Calculated properties

With DFT-PBEsol, we obtain for the (010) surface of La3In2Ga2 (C2/m) (6.2 Å film) a γ_surf of 1.02 J/m^2.
With PET-MAD-S 1.6 (machine-learned potential), we obtain for the (100) surface plane of Zn8Ir (I4/mmm) (16.3 Å film) a γ_surf of 0.97 J/m^2.